lithium fluoride, biaxially strained by -1% in the (111) plane by PET-MAD-S 1.6 (machine-learned potential) => energy relative to the unstrained cell 0.871 meV/atom, mean in-plane stress, positive in tension -1.775 GPa
zinc oxide, biaxially strained by +3.6% in the (0001) plane by Tersoff (force field) => energy relative to the unstrained cell 20.81 meV/atom, mean in-plane stress, positive in tension 7.581 GPa
zinc-blende boron phosphide [F$\bar{4}$3m], -1% [111] uniaxial strain by TPSS => energy relative to the unstrained cell 1.545 meV/atom, uniaxial stress, positive in tension -4.141 GPa
ditantalum silicide [I4/mcm], biaxially strained by +2% in the (110) plane by PET-OMAD-S (machine-learned potential) => energy relative to the unstrained cell 12.55 meV/atom, mean in-plane stress, positive in tension 6.117 GPa
α-magnesium antimonide, biaxially strained by -3% in the (0001) plane by DFT-PBEsol => energy relative to the unstrained cell 16.06 meV/atom, mean in-plane stress, positive in tension -3.479 GPa
GaBNAs [P$\bar{6}$m2], biaxially strained by +0.5% in the (0001) plane by DFT (LDA) => energy relative to the unstrained cell 1.282 meV/atom, mean in-plane stress, positive in tension 2.731 GPa
delta-Al$_{3}$Ni$_{2}$ [P$\bar{3}$m1], +1% [0001] uniaxial strain by EAM (force field) => energy relative to the unstrained cell 0.419 meV/atom, uniaxial stress, positive in tension 0.835 GPa
SnGe [F-43m], +1.5% biaxial strain in the (001) plane by PET-OMAD-S (machine-learned potential) => energy relative to the unstrained cell 2.659 meV/atom, mean in-plane stress, positive in tension 0.980 GPa
zinc-blende ZnS, sheared by +2.25% between the [001] and [110] axes by Stillinger-Weber (force field) => energy relative to the unstrained cell 0.751 meV/atom, shear stress 0.548 GPa
BeTe [F-43m], +1.6% biaxial strain in the (001) plane, other dimensions held by GFN1-xTB (tight binding) => energy relative to the unstrained cell 6.773 meV/atom, mean in-plane stress, positive in tension 3.051 GPa
zinc-blende aluminum phosphide [F$\bar{4}$3m], ε$_{biax}$ = -4.5% in the (001) plane, all other strains zero by DFT-PBE => energy relative to the unstrained cell 53.91 meV/atom, mean in-plane stress, positive in tension -10.08 GPa
tetragonal PbTiO3 [P4mm], -2% biaxial strain in the (001) plane by PET-OMat-S (machine-learned potential) (remark: doubtful: it relaxed to a cell whose proportions differ from the given one's by over 8%) => energy relative to the unstrained cell 6.049 meV/atom, mean in-plane stress, positive in tension -3.524 GPa
titanium orthosilicate [I$\bar{4}$m2], ε = +2.4% along [110], all other strain components zero by rigid-ion Morse (force field) => energy relative to the unstrained cell 7.224 meV/atom, uniaxial stress, positive in tension 9.208 GPa
ScInN2 [P4/mmm], +3.6% shear strain between [001] and [110] by DFT-PBE => energy relative to the unstrained cell 6.356 meV/atom, shear stress 4.589 GPa
CuAu-I Ga$_{0.5}$Al$_{0.5}$As, biaxially strained by +1.2% in the (110) plane by rev-vdW-DF2 => energy relative to the unstrained cell 2.080 meV/atom, mean in-plane stress, positive in tension 1.223 GPa
c-boron nitride, ε$_{biax}$ = +1% in the (001) plane, all other strains zero by DFT-PBEsol => energy relative to the unstrained cell 3.403 meV/atom, mean in-plane stress, positive in tension 9.356 GPa
wurtzite germanium carbide [P6$_{3}$mc], biaxially strained by +1% in the (0001) plane by DFT-PBEsol => energy relative to the unstrained cell 3.163 meV/atom, mean in-plane stress, positive in tension 4.810 GPa
zinc selenide, biaxially strained by +1% in the (111) plane by DFT-PBE => energy relative to the unstrained cell 1.808 meV/atom, mean in-plane stress, positive in tension 1.192 GPa
zinc-blende beryllium sulfide, -0.5% [110] uniaxial strain by PET-OMAD-S (machine-learned potential) => energy relative to the unstrained cell 0.195 meV/atom, uniaxial stress, positive in tension -0.848 GPa
CdCl2-type cadmium bromide, +4.5% [11$\bar{2}$0] uniaxial strain by PET-OMat-S+D3(BJ) (machine-learned potential) => energy relative to the unstrained cell 6.165 meV/atom, uniaxial stress, positive in tension 1.431 GPa
ordered Sc$_{0.5}$Al$_{0.5}$N [R$\bar{3}$m], sheared by +2.25% between the [0001] and [11$\bar{2}$0] axes by DFT-PBE => energy relative to the unstrained cell 2.129 meV/atom, shear stress 3.080 GPa
3C-SiC [F-43m], -3.6% biaxial strain in the (001) plane, other dimensions held by PET-OMAD-S (machine-learned potential) => energy relative to the unstrained cell 45.53 meV/atom, mean in-plane stress, positive in tension -21.04 GPa
cubic potassium tantalate, ε$_{biax}$ = -3.6% in the (001) plane, all other strains zero by DFT-PBEsol => energy relative to the unstrained cell 63.56 meV/atom, mean in-plane stress, positive in tension -24.15 GPa
B2 LuAu [Pm$\bar{3}$m], ε$_{biax}$ = +3% in the (001) plane, all other strains zero by PBE+D3(BJ) (remark: doubtful) => energy relative to the unstrained cell 25.70 meV/atom
gallium-I, -0.5% [100] uniaxial strain by PET-OMAD-S (machine-learned potential) => energy relative to the unstrained cell 0.066 meV/atom, uniaxial stress, positive in tension -0.221 GPa
B2 MgPd, biaxially strained by +1% in the (001) plane by EAM (force field) => energy relative to the unstrained cell -0.269 meV/atom, mean in-plane stress, positive in tension -0.217 GPa
lanthanum gold germanide LaAuGe [P6$_{3}$mc], biaxially strained by -0.75% in the (0001) plane by DFT (LDA) => energy relative to the unstrained cell 1.263 meV/atom, mean in-plane stress, positive in tension -1.272 GPa
ordered Si$_{0.5}$Ge$_{0.5}$ [P$\bar{3}$m1], +1.2% [0001] uniaxial strain by MACE-MPA-0 (machine-learned potential) => energy relative to the unstrained cell 1.715 meV/atom, uniaxial stress, positive in tension 2.081 GPa
SnSi3 [P-4m2], -2.4% uniaxial strain along [100] by GFN1-xTB (tight binding) => energy relative to the unstrained cell 3.888 meV/atom, uniaxial stress, positive in tension -2.237 GPa
cooperite (platinum(II) sulfide), ε = -2.25% along [001], all other strain components zero by DFT-PBEsol => energy relative to the unstrained cell 10.50 meV/atom, uniaxial stress, positive in tension -7.799 GPa
bcc potassium, -2% [110] uniaxial strain by MACE-MPA-0 (machine-learned potential) => energy relative to the unstrained cell 0.307 meV/atom, uniaxial stress, positive in tension -0.061 GPa
hawleyite (cadmium sulfide), biaxially strained by +1.5% in the (110) plane by MACE-MPA-0 (machine-learned potential) => energy relative to the unstrained cell 2.906 meV/atom, mean in-plane stress, positive in tension 1.186 GPa